First-principles data

Task: estimate the PBEsol result for scandium-doped wurtzite GaN (25% of cation sites) ((0001)-oriented film at -2% biaxial strain, single Ga$_{36}$Sc$_{12}$N$_{48}$ special quasirandom structure, monodomain) (remark: not checked against measurements).
Answer: piezoelectric tensor component e$_{33}$ 0.92 C m⁻², piezoelectric tensor component e$_{31}$ -0.62 C m⁻², piezoelectric tensor component e$_{15}$ -0.39 C m⁻² and e31,f -1.00 C m⁻²

Q: What does PBEsol give for the polar Pca2₁ phase of HfO$_{2}$ with 12.5 cat.% Gd and compensating vacancies on 3.12% of O sites ((001) layer strained biaxially by +2%, random alloy modelled by a single Hf$_{28}$Gd$_{4}$O$_{62}$ SQS, no domain walls, long axis as 1 and polarization direction as 3, fluorite taken as the nonpolar reference) (remark: not checked against measurements)?
A: The piezoelectric tensor component e$_{33}$ is -2.31 C m⁻², the piezoelectric tensor component e$_{31}$ is -3.71 C m⁻², the piezoelectric tensor component e$_{32}$ is -2.39 C m⁻², the piezoelectric tensor component e$_{15}$ is -0.63 C m⁻² and the piezoelectric tensor component e$_{24}$ is 0.41 C m⁻².

Q: What does LDA give for ZnO in the wurtzite structure ((0001)-oriented film, ε = -3% (biaxial), monodomain) (remark: not checked against measurements)?
A: The piezoelectric tensor component e$_{33}$ is 1.02 C m⁻², the piezoelectric tensor component e$_{31}$ is -0.89 C m⁻², the piezoelectric tensor component e$_{15}$ is -0.66 C m⁻² and the e31,f is -1.36 C m⁻².

Task: estimate the LDA result for polar o-phase (Pca21) ZrO$_{2}$ containing uncompensated O vacancies at a site concentration of 1.56% (single-domain (001)-oriented film, -2% biaxial strain, Zr$_{32}$O$_{63}$ supercell, axis 1 along the long axis, axis 3 along the polarization referenced to fluorite) (remark: not checked against measurements).
Answer: piezoelectric tensor component e$_{33}$ -1.43 C m⁻², piezoelectric tensor component e$_{31}$ -0.63 C m⁻², piezoelectric tensor component e$_{32}$ -1.84 C m⁻², piezoelectric tensor component e$_{15}$ -0.01 C m⁻² and piezoelectric tensor component e$_{24}$ 0.90 C m⁻²

Task: estimate the LDA result for (Li, Nb)-codoped w-GaN with Li on 4.17% and Nb on 4.17% of cation sites (unstressed single-domain crystal, disorder represented by a single Ga$_{44}$Li$_{2}$Nb$_{2}$N$_{48}$ quasirandom cell) (remark: not checked against measurements).
Answer: piezoelectric tensor component e$_{33}$ 0.92 C m⁻², piezoelectric tensor component e$_{31}$ -0.44 C m⁻², piezoelectric tensor component e$_{15}$ -0.29 C m⁻² and e31,f -0.70 C m⁻²

Task: estimate the r2SCAN result for Pca21-phase HfO$_{2}$ with lanthanum on 6.25% of its cation sites, 1.56% of its O sites vacant to compensate and a further 3.12% vacant without compensation (zero external stress, one Hf$_{30}$La$_{2}$O$_{61}$ SQS supercell, one domain, index 1 for the long axis and 3 for the polar axis, pointing along P relative to fluorite) (remark: not checked against measurements).
Answer: piezoelectric tensor component e$_{33}$ -1.46 C m⁻², piezoelectric tensor component e$_{31}$ -1.71 C m⁻², piezoelectric tensor component e$_{32}$ -1.45 C m⁻², piezoelectric tensor component e$_{15}$ -0.28 C m⁻² and piezoelectric tensor component e$_{24}$ 0.58 C m⁻²

Task: estimate the r2SCAN+rVV10 result for the polar Pca2₁ phase of ZrO$_{2}$ with 3.12 cat.% Sr and compensating vacancies on 1.56% of O sites ((111) layer strained biaxially by +2%, random alloy modelled by a single Zr$_{31}$SrO$_{63}$ SQS, no domain walls, long axis as 1 and polarization direction as 3, fluorite taken as the nonpolar reference) (remark: not checked against measurements).
Answer: piezoelectric tensor component e$_{33}$ -1.44 C m⁻², piezoelectric tensor component e$_{31}$ -2.11 C m⁻², piezoelectric tensor component e$_{32}$ -2.11 C m⁻², piezoelectric tensor component e$_{15}$ -0.39 C m⁻² and piezoelectric tensor component e$_{24}$ 0.67 C m⁻²

Q: What does r2SCAN+rVV10 give for the polar Pca2₁ phase of ZrO$_{2}$ with 6.25 cat.% Si ((111) layer strained biaxially by +1%, random alloy modelled by a single Zr$_{30}$Si$_{2}$O$_{64}$ SQS, no domain walls, long axis as 1 and polarization direction as 3, fluorite taken as the nonpolar reference) (remark: not checked against measurements; the polar phase is strongly distorted)?
A: The piezoelectric tensor component e$_{33}$ is -1.36 C m⁻², the piezoelectric tensor component e$_{31}$ is -1.31 C m⁻², the piezoelectric tensor component e$_{32}$ is -1.52 C m⁻², the piezoelectric tensor component e$_{15}$ is -0.15 C m⁻² and the piezoelectric tensor component e$_{24}$ is 0.97 C m⁻².

Task: estimate the LDA result for layer-ordered wurtzite AlN with Sc on 50% of cation sites, filling one basal plane after the next adjacent one (Al$_{24}$Sc$_{24}$N$_{48}$ supercell, cell relaxed to zero stress, no domain walls).
Answer: piezoelectric tensor component e$_{33}$ 2.04 C m⁻², piezoelectric tensor component e$_{31}$ -0.60 C m⁻², piezoelectric tensor component e$_{15}$ -0.33 C m⁻² and e31,f -2.01 C m⁻²

Q: What does PBEsol give for (Zn, W)-codoped w-AlN with Zn on 12.5% and W on 4.17% of cation sites (unstressed single-domain crystal, disorder represented by a single Al$_{40}$Zn$_{6}$W$_{2}$N$_{48}$ quasirandom cell) (remark: not checked against measurements)?
A: The piezoelectric tensor component e$_{33}$ is 1.66 C m⁻², the piezoelectric tensor component e$_{31}$ is -0.61 C m⁻², the piezoelectric tensor component e$_{15}$ is -0.31 C m⁻² and the e31,f is -1.21 C m⁻².

Task: estimate the r2SCAN+rVV10 result for the polar Pca2₁ phase of HfO$_{2}$ with 12.5 cat.% Sc and compensating vacancies on 3.12% of O sites ((001) layer strained biaxially by -2%, random alloy modelled by a single Hf$_{28}$Sc$_{4}$O$_{62}$ SQS, no domain walls, long axis as 1 and polarization direction as 3, fluorite taken as the nonpolar reference) (remark: not checked against measurements).
Answer: piezoelectric tensor component e$_{33}$ -0.57 C m⁻², piezoelectric tensor component e$_{31}$ -0.27 C m⁻², piezoelectric tensor component e$_{32}$ -1.14 C m⁻², piezoelectric tensor component e$_{15}$ 0.14 C m⁻² and piezoelectric tensor component e$_{24}$ 0.65 C m⁻²

Task: estimate the HSE06 result for wurtzite AlN with Sc on 37.5% of the cation sites (stress-free, one quasi-random Al30Sc18N48 cell, single domain).
Answer: piezoelectric tensor component e$_{33}$ 2.60 C m⁻², piezoelectric tensor component e$_{31}$ -0.74 C m⁻², piezoelectric tensor component e$_{15}$ -0.23 C m⁻² and e31,f -2.60 C m⁻²

Q: What does r2SCAN give for wurtzite Al0.67Sc0.33N with B on 8.33% of the cation sites ((0001) film at 0% biaxial strain, one quasi-random Al28Sc16B4N48 cell, single domain) (remark: not checked against measurements)?
A: The piezoelectric tensor component e$_{33}$ is 2.04 C m⁻², the piezoelectric tensor component e$_{31}$ is -0.75 C m⁻², the piezoelectric tensor component e$_{15}$ is -0.24 C m⁻² and the e31,f is -2.02 C m⁻².

Task: estimate the r2SCAN+rVV10 result for wurtzite GaN with Li on 8.33% of the cation sites and Si on 16.7% of the cation sites (stress-free, one quasi-random Ga36Si8Li4N48 cell, single domain) (remark: not checked against measurements).
Answer: piezoelectric tensor component e$_{33}$ 0.80 C m⁻², piezoelectric tensor component e$_{31}$ -0.38 C m⁻², piezoelectric tensor component e$_{15}$ -0.28 C m⁻² and e31,f -0.57 C m⁻²

Q: What does r2SCAN+rVV10 give for gallium- and scandium-doped Pca2_1 ZrO$_{2}$ with the two dopants on 6.25% and 6.25% of the cation sites respectively and 3.12% of the O sites vacant for charge compensation (zero external stress, one Zr$_{28}$Ga$_{2}$Sc$_{2}$O$_{62}$ SQS supercell, one domain, index 1 for the long axis and 3 for the polar axis, pointing along P relative to fluorite) (remark: not checked against measurements; the polar phase is strongly distorted; functionals disagree widely)?
A: The piezoelectric tensor component e$_{33}$ is -2.04 C m⁻².

Q: What does r2SCAN+rVV10 give for polar orthorhombic (Pca21) Hf0.5Zr0.5O2 with Ba on 3.12% of the cation sites and compensating vacancies on 1.56% of the O sites ((001) film at -2% biaxial strain, one quasi-random Zr16Hf15BaO63 cell, single domain, axis 1 the long one and 3 along the polarization as counted from fluorite) (remark: not checked against measurements; functionals disagree widely)?
A: The piezoelectric tensor component e$_{33}$ is -0.98 C m⁻².

Task: estimate the LDA result for polar orthorhombic (Pca21) Hf0.5Zr0.5O2 with Sn on 6.25% of the cation sites ((111) film at 0% biaxial strain, one quasi-random Hf15Zr15Sn2O64 cell, single domain, axis 1 the long one and 3 along the polarization as counted from fluorite) (remark: not checked against measurements).
Answer: piezoelectric tensor component e$_{33}$ -1.79 C m⁻², piezoelectric tensor component e$_{31}$ -1.57 C m⁻², piezoelectric tensor component e$_{32}$ -1.61 C m⁻², piezoelectric tensor component e$_{15}$ -0.23 C m⁻² and piezoelectric tensor component e$_{24}$ 0.66 C m⁻²

Q: What does PBEsol give for the polar Pca2₁ phase of ZrO$_{2}$ with 6.25 cat.% Sc and compensating vacancies on 1.56% of O sites ((111) layer strained biaxially by -2%, random alloy modelled by a single Zr$_{30}$Sc$_{2}$O$_{63}$ SQS, no domain walls, long axis as 1 and polarization direction as 3, fluorite taken as the nonpolar reference) (remark: not checked against measurements)?
A: The piezoelectric tensor component e$_{33}$ is -1.79 C m⁻², the piezoelectric tensor component e$_{31}$ is -0.81 C m⁻², the piezoelectric tensor component e$_{32}$ is -1.79 C m⁻², the piezoelectric tensor component e$_{15}$ is -0.11 C m⁻² and the piezoelectric tensor component e$_{24}$ is 0.79 C m⁻².